formula  space group  system  functional  remark  result
amorphous mixed oxide of indium, gallium and zinc in the atomic proportions 1:3:2  -  Ga atom (bonded to 4 O; 2.49 Å from the defect) at interstitial H (charge +1; as a hydroxyl; nearest metals Ga at 2.4 Å, Ga at 2.5 Å, Ga at 2.5 Å, Ga at 2.7 Å and In at 3.2 Å)  LAK on r2SCAN geometries  such values missed their lab check; a learned potential made the glass  quadrupole coupling C_Q of ⁷¹Ga -17.5 MHz
InAs  F-43m  decohesion between adjacent (110) planes, separated between two adjacent mixed In–As layers, originally 2.16 Å apart  DFT-r2SCAN  -  rigid separation energy (at a rigid opening of 1.05 Å) 1.038 J/m²; rigid separation energy (at a rigid opening of 1.4 Å) 1.356 J/m²; rigid separation energy (at a rigid opening of 1.9 Å) 1.647 J/m²; rigid separation energy (at a rigid opening of 2.6 Å) 1.837 J/m²; rigid separation energy (at a rigid opening of 3.6 Å) 1.917 J/m²; rigid separation energy (rigidly separated, far apart) 1.941 J/m²
binding of the CH2N5⁻ anion to [Ru(CH3N5)(OH)(H2O)4]²⁺ yielding [Ru(CH3N5)2(OH)2(H2O)2]⁺ + H2O in water  -  ligand, in any protonation state: 5-aminotetrazolate  ωB97M-V/C-PCM//B3LYP-D4 with no outer waters  the same calculation in ωB97M-V/SMD missed its lab check  log10 of the binding constant at 25 °C 20.3
TiSi2  Fddd  cleavage on the (101) plane, C54 structure, axes b < a < c, cut between atomic planes 1.03 Å apart, with Si outermost on both sides  DFT-r2SCAN  -  rigid separation energy (at a rigid opening of 1.4 Å) 3.383 J/m²; rigid separation energy (at a rigid opening of 1.9 Å) 3.901 J/m²; rigid separation energy (at a rigid opening of 2.6 Å) 4.145 J/m²; rigid separation energy (at a rigid opening of 3.6 Å) 4.238 J/m²; rigid separation energy (rigidly separated, far apart) 4.279 J/m²
amorphous mixed oxide of indium, gallium and zinc in the atomic proportions 4:2:3  -  O atom (bonded to 4 In; 3.27 Å from the defect) at interstitial H (charge -1; as a hydroxyl; nearest metals In at 2.3 Å, In at 2.5 Å, Zn at 2.5 Å, In at 2.6 Å and In at 2.8 Å)  LAK on r2SCAN geometries  such values missed their lab check; a learned potential made the glass; metals trap two of the electrons, and in HSE06 such forms are almost never as stable as charge +1  quadrupole coupling C_Q of ¹⁷O -1.74 MHz
S⁻ formation via the gas-phase ion-pair process ReS + e → S⁻ + Re⁺ + e  -  -  CCSD(T)//ωB97X-D3(BJ)  not checked against measurements; a ground state's spin is unsure  thermochemical threshold energy at 0 K 9.27 eV
SiI2CH3* → SiICH3* + I* on the Si-terminated tetragonal WSi2(112) surface  -  -  harmonic transition-state theory on optB88-vdW//rev-vdW-DF2  the same calculation in rev-vdW-DF2 missed its lab check on barriers  log10 of the forward rate constant in s⁻¹ (200 °C) 8.3; log10 of the forward rate constant in s⁻¹ (300 °C) 9.0; log10 of the forward rate constant in s⁻¹ (400 °C) 9.5; log10 of the backward rate constant in s⁻¹ (300 °C, per site at unit coverages) 5.7
Ge-I  -  substitutional O (O_Ge), Cs-symmetric defect with net charge -2, using measured cell parameters  RPBE  -  mean distance from O to 2 Ge neighbours (for the defect's O, 64-site cell, one k-point) 1.876 Å
In3AlAs4  P-43m  Cu on In's site, an ordered alloy  DD-RSH-CAM  a further charge may be stable; this method missed its lab check  highest stable charge 0.00 e
reaction Me-amd* → CH3NC(CH3)NCH2* + H* on Al/Co-terminated CoAl(110)  -  Me-amd: N,N'-dimethylacetamidinate  optB88-vdW//rev-vdW-DF2  the same calculation in rev-vdW-DF2 missed its lab check; the program warned about an electronic state  activation barrier from the adsorbed reactant 0.48 eV
ZrO2 (polar orthorhombic Pca2₁) doped with Mn on 6.25% of the cation sublattice and charge-balanced by vacancies on 3.12% of O sites  -  fully relaxed, single Zr30Mn2O62 SQS  r2SCAN+rVV10  -  volume per cation site 33.95 Å³; mean polar displacement of the anions from their fluorite sites 0.266 Å; net spin moment of the cell (from a start with parallel spins) 10 μB
clean Si(001)-2×1  -  reaction As (second layer) + Si (top layer) → As (top layer) + Si (second layer) (direct exchange between the top two layers; the two bonded atoms swap places directly, with no adatom or vacancy to help), 2.36 nm² cell  r2SCAN+rVV10  a bare dimer is flat rather than buckled in some state  zero-point correction to the activation barrier -0.03 eV; zero-point correction to the reaction energy 0.02 eV
m-HfO2  -  F interstitial defect (F_i), spin-polarized, total moment 1 μB at charge state 0 and 0 μB at charge state -1, not the lowest-energy structure but a metastable one at charge state 0  HISS  such values missed their lab check  vertical emission energy if radiative (electron capture at charge 0) 3.04 eV; vertical photoionization energy (electron release from charge -1) 6.43 eV
gas-phase dissociative ionization e⁻ + AlBr3(NHMe2) → AlBr3 + HNMe2⁺ + 2 e⁻  -  -  PBE0-D3(BJ)//ωB97X-D3(BJ)  not checked against measurements  thermochemical threshold energy at 0 K 9.87 eV
amorphous InGaZnO4 with a low mass density of 4.75 g cm⁻³  -  Ga atom (bonded to 4 O at 1.78 to 1.91 Å), defect-free, melt-quenched sample 8  r2SCAN with semicore states  such values missed their lab check; a learned potential made the glass  quadrupole coupling C_Q of ⁷¹Ga 29.3 MHz
C diffusion in the fcc Rh matrix, away from grain boundaries  -  -  DFT-PBEsol  the same calculation in r2SCAN missed its lab check  energy of the substitutional C above the most stable state of C there 1.56 eV; energy of the interstitial C above the most stable state of C there 0.00 eV
an extra Co atom in amorphous HfSiO4  -  mean over cells' lowest sites  DD-PBE0 on r2SCAN geometries  not checked against measurements; a learned potential made the glass  transition level above valence band (+3/+2) 1.29 eV; transition level above valence band (+2/+1) 4.71 eV; transition level above valence band (+1/0) 5.71 eV
gaseous Ni(CO)3(PMe3)  -  name: tricarbonyl(trimethylphosphine)nickel  binary-encounter-Bethe (BEB) theory on Hartree-Fock orbitals with an ωB97M-V threshold  not checked against measurements; its ionization threshold is unsure; Hartree-Fock's electronic state may differ from DFT's  total electron-impact ionization cross section at 50 eV 18.9 Å²; total electron-impact ionization cross section at 70 eV 21.1 Å²; total electron-impact ionization cross section at 100 eV 21.6 Å²; total electron-impact ionization cross section at 200 eV 18.6 Å²; total electron-impact ionization cross section at 500 eV 11.8 Å²; total electron-impact ionization cross section at 1000 eV 7.39 Å²
substrate-free ZrO2 film 5 cation layers thick, cut parallel to the (111) plane of the monoclinic P21/c crystal  -  with 1 × (2 N in place of 3 O) per side per cell, in-plane cell area 49 Å²  r2SCAN+rVV10  not checked against measurements  change from the bulk in the spacing between cation layers 1 and 2 (counted from the surface, mean of both faces) -0.8 %; change from the bulk in the spacing between cation layers 2 and 3 (counted from the surface, mean of both faces) 0.2 %
the gas-phase dissociation Zr(NEtMe) → Zr + NEtMe  -  -  PBE0-D3(BJ)//ωB97X-D3(BJ)  not checked against measurements; a ground state's spin is unsure; an atom's spin-orbit lowering may be too small  bond dissociation energy at 0 K 3.47 eV
reaction Ti(CH3)(Cp)* → Ti(Cp)* + CH3* on Al-terminated Al3Ti(110)  -  -  harmonic transition-state theory on r2SCAN+rVV10//rev-vdW-DF2  the same calculation in rev-vdW-DF2 missed its lab check on barriers  log10 of the forward rate constant in s⁻¹ (200 °C) 9.3; log10 of the forward rate constant in s⁻¹ (300 °C) 9.9; log10 of the forward rate constant in s⁻¹ (400 °C) 10.4; log10 of the backward rate constant in s⁻¹ (300 °C, per site at unit coverages) 6.0
reaction Ni(CO)3(OH2)(g) → Ni(CO)2(OH2)(g) + CO(g)  -  -  B2GP-PLYP-D3(BJ)//ωB97X-D3(BJ)  not checked against measurements  bond dissociation energy at 0 K 1.36 eV
gas-phase dissociation SiF2(OMe) → SiF(OMe) + F  -  -  B2GP-PLYP-D3(BJ)//ωB97X-D3(BJ)  not checked against measurements  bond dissociation energy at 0 K 4.49 eV
amorphous mixed oxide of indium, gallium and zinc in the atomic proportions 10:1:1  -  In atom (with a share of the trapped electrons; neighbours O at 2.10, 2.19, 2.30, 2.37 and 2.59 Å; nearest metal In at 2.90 Å; 1.7 Å from the defect) at an O vacancy (charge 0; the missing O was bonded to 2 In and 1 Ga; nearest metals In at 1.7 Å, In at 1.8 Å, Ga at 2.2 Å, In at 3.6 Å and Zn at 3.8 Å)  DFT-r2SCAN  a learned potential made the glass; it may ionize in a larger cell  gain of s electrons in the atom's sphere (relative to the same atom without the defect) 0.14
gaseous SnOF  -  name: fluorooxotin  ωB97M-V//ωB97X-D3(BJ)  -  O 2p share of the orbital emptied by vertical ionization 42 %; Sn 5s share of the orbital emptied by vertical ionization 29 %; Sn 5p share of the orbital emptied by vertical ionization 18 %; F 2p share of the orbital emptied by vertical ionization 8 %; root-mean-square radius of the orbital emptied by vertical ionization 1.8 Å
gaseous GeMe3(NSi2H6)  -  NSi2H6: disilylamido  PBE0-D3(BJ)  -  dipole moment 1.96 D; HOMO energy -7.09 eV; computed HOMO-LUMO gap 6.73 eV; zero-point energy 438.0 kJ/mol; standard entropy at 298 K 485 J/(mol K); harmonic wavenumber of the strongest infrared band 946 cm-1
a-SiO2 with a surface OH coverage of 4.1 per nm²  -  reaction [C2H3O2]* + AlMe3 → Me* + [C2H3O2]AlMe2 (AlMe3 = trimethylaluminium) at a full inhibitor layer of acetic acid (bound by AcOH + OH* → C2H3O2* + H2O; 3.4 per nm²), supercell area 1.45 nm², p_gas = 10 Pa  transition-state theory on rev-vdW-DF2//r2SCAN+rVV10  not checked against measurements; from a constrained structure, not a true saddle; one patch of a glass that a learned potential made; the slab has a lower form; with estimated vibrations  log10 of the rate constant of the reaction from the adsorbed state in s⁻¹ (250 °C) 1.5
c-BN  -  C substituting for N (C_N), charge state -1, free-carrier scattering neglected, defect concentration 1 × 10²⁰ cm⁻³  r2SCAN + T-matrix and Boltzmann transport  this method missed its lab check on dopants that give free carriers; the defect's scattering is probably a little low  lattice thermal conductivity at 300 K (with only the defect's force-constant change) 796 W/(m K)
atomic fluorine adsorbed as a layer on Mo(321)  -  cell cross-section 1.11 nm^2  optB88-vdW//rev-vdW-DF2  the surface itself rearranges; may be far too high, as forms that rebuild the surface were set aside  mean formation energy per adsorbate (21.6 per nm², against F2(g)) -3.55 eV; mean formation energy per adsorbate (23.4 per nm², against F2(g)) -3.46 eV
wurtzite AlN with Mg on 16.7% of the cation sites and Si on 16.7% of the cation sites  -  (0001) film at +1% biaxial strain, one quasi-random Al32Mg8Si8N48 cell  HSE06 on r2SCAN+rVV10 geometries  this method missed its lab check  computed band gap (counting any defect levels) 4.2 eV
the reaction AlH3* → AlH2* + H* on Al-terminated Al3Ta(110)  -  -  rev-vdW-DF2  -  Al-H distance in the transition state (breaking bond) 2.68 Å; magnitude of the transition state's imaginary frequency (rigid slab) 376 cm-1; net Bader charge on the adsorbate in the transition state -1.04 e; zero-point correction to the forward barrier -0.08 eV
Ni5Al3  Cmmm  Ni vacancy, site of multiplicity 4 and symmetry 2mm, with the a axis shorter than b  r2SCAN + dilute-defect thermodynamics with r2SCAN vibrations  this method missed its lab check on diffusion in compounds  log10 of the equilibrium concentration per lattice site at 400 °C (stoichiometric crystal) -8.2; log10 of the equilibrium concentration per lattice site at 400 °C (0.2 at.% excess Al) -7.7; log10 of the equilibrium concentration per lattice site at 400 °C (0.2 at.% excess Ni) -8.6